First-principles data

## TiRh3 (space group Pm-3m), Fuchs–Sondheimer p = 0, no grain-boundary scattering, averaged over orientations
PBEsol + a Boltzmann size-effect model results
remark: not checked against measurements; its bulk resistivity comes from a calculation that missed its lab check
square-wire resistivity at 295 K (5 nm wide): 25.3 μΩ cm
square-wire resistivity at 295 K (10 nm wide): 18.2 μΩ cm
square-wire resistivity at 295 K (20 nm wide): 14.6 μΩ cm
square-wire resistivity at 295 K (50 nm wide): 12.5 μΩ cm

## Li2PtGa (space group F-43m)
DFT (PBEsol) results
remark: not checked against measurements
product ρλ of resistivity and mean free path (constant mean free path): 8.53 ×10⁻¹⁶ Ω m²

## rock-salt SnP (space group Fm-3m)
PBEsol + Boltzmann transport with electron-phonon scattering results
remark: the same calculation in r2SCAN missed its lab check
phonon-limited resistivity at 295 K: 6.89 μΩ cm
electron mean free path at 295 K, as ρλ over the phonon-limited resistivity: 12.9 nm

## a-InGaZnO4 model prepared by cooling at 3 K/ps, O atom (neighbours Ga at 2.04 Å (which has 5 O), In at 2.09 Å (5 O), In at 2.19 Å (6 O), In at 2.32 Å (4 O); 2.78 Å from the defect) at an O vacancy (charge +1; the missing O was bonded to 1 In, 1 Ga and 1 Zn; nearest metals In at 2.0 Å, Zn at 2.0 Å, Ga at 2.6 Å, Ga at 3.2 Å and In at 3.8 Å)
LAK on r2SCAN geometries results
remark: a learned potential made the glass; it may ionize in a larger cell; this form is never the stable one in HSE06
net s spin on the atom (in its PAW sphere): 0.006 electrons
net p spin on the atom (in its PAW sphere): 0.031 electrons

## tetragonal PbTiO3, 180° DW, (100) wall plane, V_O at the wall, pseudomorphic to SrTiO3, q = +2, defect coordinates (0.5, 0.5, 0) referred to the non-polar parent structure, defect coverage of one per 65 Å² of wall, planar wall displacement
LDA on r2SCAN+rVV10 geometries results
remark: not checked against measurements; may not be converged with the cell's length
barrier for the same area of wall without the defect: 0.360 eV

## Ge (Fd-3m) with Ga on 1.85% of the Ge sites (8.1×10²⁰ cm⁻³), periodic array of neutral dopants, at the undoped r2SCAN lattice
r2SCAN meta-GGA results
mean linear lattice strain if the cell were freed: 0.004 %
linear lattice strain per dopant density: 0.05 Å³

## AlBrI* -> AlI* + Br* on γ-TiAl(110) with Al termination
RPBE//rev-vdW-DF2 results
activation barrier from the adsorbed reactant: 0.30 eV

## gaseous BH(AsH3), name: (arsine)hydridoboron
r2SCAN-D4//ωB97X-D3(BJ) results
remark: not checked against measurements; a ground state's spin is unsure; a species has a lower, rearranged form; the neutral has a lower form
vertical ionization energy: 7.25 eV
adiabatic ionization energy (the cation is rearranged): 6.56 eV
vertical electron affinity: 0.14 eV
adiabatic electron affinity (the anion is rearranged): 3.61 eV

## a free-standing (011) film of 6 cation layers cut from polar orthorhombic (Pca21) Hf0.5Zr0.5O2, polar axis c, Hf and Zr in alternate planes, with 1 × (OH⁻ added on the positive face and H⁺ added on the negative face) per 37 Å² cell
LDA on r2SCAN+rVV10 geometries results
remark: not checked against measurements; sensitive to the arrangement of H
vacuum level at the polarization's positive face minus that at its negative face: 0.93 eV

## SiH(CH3)2 adsorbed on the Co(0001) surface
r2SCAN+rVV10//rev-vdW-DF2 results
remark: the same calculation in rev-vdW-DF2 missed its lab check
formation energy (against CH4(g), SiH4(g) and H2(g)): -1.02 eV

## octafluorocyclobutane adsorbed on Si0.5Ge0.5(100)-(2×1), with one H on each dimer atom, not dissociated, surface concentration 0.82E14 cm-2
r2SCAN+rVV10 results
remark: one random arrangement of the alloy
shortest nonbonded distance from adsorbate F to surface H: 2.61 Å

## WCl6 on (1×1)-H/Ru(0001), H at fcc sites, not dissociated, surface concentration 0.99E14 cm-2
r2SCAN+rVV10 results
shortest nonbonded distance from adsorbate Cl to surface Ru: 3.45 Å
largest change in W-Cl bond length on adsorption: 0.027 Å

## amorphous indium-zinc oxide (5:1 In:Zn), In atom (bonded to 6 O; 3.58 Å from the defect) at interstitial H (charge -1; as a hydroxyl; nearest metals In at 2.4 Å, In at 2.6 Å, In at 2.6 Å, In at 2.9 Å and In at 3.0 Å)
r2SCAN meta-GGA results
remark: not checked against measurements; a learned potential made the glass; it may ionize in a larger cell; metals trap two of the electrons, and in HSE06 such forms are almost never as stable as charge +1; includes a lasting rearrangement of the glass; without the cell's charged background, about 0.2 eV higher per unit of positive charge; with the core hole its sign may differ
initial-state In 1s binding-energy shift (relative to its element's mean in the defect-free film): -0.85 eV
initial-state In 1s binding-energy shift (relative to the same atom without the defect): -0.39 eV

## clean Rh(111) surface, Cl atom (bonded to 3 Rh of the surface) of reacted ClF3 (split into Cl (on Rh) and 3 × F (on Rh)), coverage = 1.01/nm2
PBEsol ΔSCF on r2SCAN+rVV10 geometries results
remark: not checked against measurements; other products may be lower
core-level Cl 2p3/2 binding-energy shift (relative to Cl bonded to 3 F in gaseous ClF3, after adding the adsorbate-free surface's work function): -8.57 eV

## gas-phase reaction Al(N(CH3)2)Br2 → AlHBr2 + CH3NCH2
RPBE//PBE0-D3(BJ) results
remark: the same calculation in ωB97M-V missed its lab check on main-group barriers
activation enthalpy at 298 K (one step): 145.3 kJ/mol

## the gas-phase protolysis NbF5 + CH3CH(CH3)OH → Nb(CH3CH(CH3)O)F4 + HF
ωB97X-D3(BJ) results
activation entropy at 298 K and 1 bar (from separated reactants, singlet path): -174.7 J/(mol K)
zero-point contribution to the activation enthalpy (from separated reactants, singlet path): -3.7 kJ/mol

## zinc-blende GaP (space group F-43m), Mg_Ga defect, q = -1, n_def = 1 × 10²⁰ cm⁻³, no scattering by free carriers
HSE06 (partly with r2SCAN force constants) + T-matrix and Boltzmann transport results
remark: the same calculation in r2SCAN missed its lab check on dopants that give free carriers
lattice thermal conductivity at 300 K (with only the defect's mass change): 82.4 W/(m K)

## MoF5* → MoF4* + F* on the Si-terminated Mo3Si(110) surface
optB88-vdW//rev-vdW-DF2 results
remark: the same calculation in rev-vdW-DF2 missed its lab check; further bonds break past the saddle
activation barrier from the adsorbed reactant: 0.21 eV
energy of the transition state relative to the gas-phase reactant: -2.70 eV

## clean W(110) surface, reaction [C5H7O2]* + MoOCl4 → Cl* + [C5H7O2]MoOCl3* at a full inhibitor layer of acetylacetone (enol) (bound by Hacac → C5H7O2* + ½ H2; 2.7 per nm²), 1.48 nm² of surface per supercell
rev-vdW-DF2//r2SCAN+rVV10 results
remark: not checked against measurements; other bonds change too; the top may be a constrained point on the way into the layer
transition-state energy (relative to the separated reactants): -0.73 eV

## the gas-phase reaction HfCpCl3 + SiH(OSiH3)3 → Hf(Si(OSiH3)3)CpCl2 + HCl, second reactant: a molecular model of a hydride; surface modeled: silica
transition-state theory with Eckart tunneling on PBE0-D3(BJ)//ωB97X-D3(BJ) results
remark: not checked against measurements; another of the model's groups binds in the highest saddle, which may lie too low
log10 of the rate constant in cm³ molecule⁻¹ s⁻¹ (100 °C, high-pressure limit): -43.6
log10 of the rate constant in cm³ molecule⁻¹ s⁻¹ (200 °C, high-pressure limit): -37.9
log10 of the rate constant in cm³ molecule⁻¹ s⁻¹ (300 °C, high-pressure limit): -34.2
log10 of the rate constant in cm³ molecule⁻¹ s⁻¹ (400 °C, high-pressure limit): -31.6

## a free-standing (001) film of 6 cation layers cut from polar orthorhombic (Pca21) Hf0.5Zr0.5O2, polar axis c, Hf and Zr in alternate planes, 1×2 cell, with 2 × (OH⁻ added on the positive face and H⁺ added on the negative face), doped with 2 La for Hf and 1 O vacancy per 53 Å² cell, dopants in the outermost cation layer at the polarization's positive face
r2SCAN on r2SCAN+rVV10 geometries results
remark: not checked against measurements; includes a lasting rearrangement of the host
solution energy (taking up hexagonal La2O3 and giving off monoclinic HfO2): -0.785 eV per La

## low-cristobalite SiO2(101) carrying 4.9 single (Q³) SiOH groups per 100 Å², reaction O-InMe2* + H → O-InMe(CH2)* + H2 (hydrogen abstraction by a radical; following O-H* + InMe3 → O-InMe2* + CH4; the grafted In is bonded to one O and one OH of the surface), simulation box cross-sectional area: 1.63 nm2
r2SCAN+rVV10 results
highest occupied level of the slab (after the step, with any gaseous product gone, relative to vacuum): -5.90 eV
lowest unoccupied level of the slab (after the step, with any gaseous product gone, relative to vacuum): -2.77 eV
change in the cell's outward dipole (after the step, with any gaseous product gone, from the surface before the step): -0.02 e Å

## rhombohedral YOF (space group R-3m), interstitial Cu
HSE06 hybrid DFT results
remark: a lower state may be missing; this method missed its lab check on levels
emission width at 300 K (electron capture at charge +2): 0.71 eV

## Zn(C2H5)2 adsorbed on the Ni(111) surface
RPBE//rev-vdW-DF2 results
remark: the same calculation in rev-vdW-DF2 missed its lab check; some starts fell apart, so it may be short-lived
adsorption energy (negative if bound): 0.25 eV
formation energy (against Zn(s), CH4(g) and H2(g)): 4.02 eV

## [Ru(C4H5O4)(OH)(H2O)4]⁺ cation in water, octahedral, doublet, ligand bound by 1 carboxyl O, protonated at carboxyl O; ligand, in any protonation state: succinate
B3LYP-D4/C-PCM with 12 explicit outer waters results
mean bond length from Ru to the ligand's carboxyl O: 2.059 Å
mean bond length from Ru to hydroxide: 1.962 Å
mean bond length from Ru to water: 2.083 Å
number of hydrogen bonds donated to the outer waters: 7
number of hydrogen bonds accepted from the outer waters: 6

## amorphous In-Ga-Zn oxide (In:Ga:Zn = 3:2:1), In atom (neighbours O at 2.07, 2.09, 2.14, 2.14 and 2.23 Å; nearest metal Ga at 3.11 Å; 4.77 Å from the defect) at an O vacancy (charge +1; the missing O was bonded to 1 In, 1 Ga and 2 Zn; nearest metals Ga at 1.9 Å, Zn at 2.2 Å, Zn at 2.2 Å, In at 2.4 Å and In at 3.5 Å)
LAK on r2SCAN geometries results
remark: a learned potential made the glass; it may ionize in a larger cell; this form is never the stable one in HSE06
net s spin on the atom (in its PAW sphere): 0.003 electrons
net p spin on the atom (in its PAW sphere): 0.003 electrons
net d spin on the atom (in its PAW sphere): 0.002 electrons

## amorphous In-Ga oxide (In:Ga = 1:5), O atom (bonded to 2 In and 2 Ga; 3.64 Å from the defect) at an O vacancy (charge 0; the missing O was bonded to 3 Ga; nearest metals Ga at 1.5 Å, Ga at 1.6 Å, Ga at 2.3 Å, In at 3.1 Å and Ga at 3.4 Å)
LAK on r2SCAN geometries results
remark: such values missed their lab check; a learned potential made the glass; the sign means little, as η is near 1
quadrupole coupling C_Q of ¹⁷O: -1.75 MHz

## one V atom on a free-standing graphene membrane with a N-substituted one-ring nanopore (6 C atoms missing, 6 rim atoms replaced by N)
RPBE on r2SCAN+rVV10 geometries results
remark: the same calculation in r2SCAN+rVV10 missed its lab check
binding energy (at its deepest site, against the free atom, positive if bound): 5.40 eV
energy relative to an adatom on the pristine sheet (at its deepest site): -4.74 eV

## hydroxylated anatase TiO2(001), with 4.7 terminal OH per nm², O atom (in C9H21O6Ti; bonded to H and O; donating an H bond to O) of the adsorbed product of the step O-Ti(OiPr)3* + O3 → O-Ti(OiPr)2(OCMe2-OOOH)* (earlier: Ti(OiPr)4 binds at O-H and loses OiPr as iPrOH), coverage 0.78 per nm²
r2SCAN on r2SCAN+rVV10 geometries results
remark: the real surface's full reconstruction is left out; the product may have lower forms
Bader charge of O (ground state): -0.58 e

## β-Si3N4(0001) with 6.0 OH and 6.0 NH per nm², reaction O-H* + MoCl5 → O-MoCl4* + HCl, 1.50 nm² cell
r2SCAN+rVV10 results
remark: this method missed its lab check on barriers; a higher saddle may lie on the way; includes a surface proton's move; the slab has a lower form
activation barrier (from the adsorbed state): 1.68 eV

## gaseous RhH3⁻, doublet, anion of: rhodium trihydride
ωB97X-D3(BJ) results
zero-point energy: 0.425 eV

## subsurface interstitial O under the Al/Co-terminated CoAl(110) surface, 1.5 O atoms/nm², most stable site up to 2.15 Å deep
rev-vdW-DF2 results
remark: this method missed its lab check on pure metals
absorption energy (O taken from gaseous H2O minus H2, negative if exothermic): 1.18 eV
energy relative to O on the surface: 2.01 eV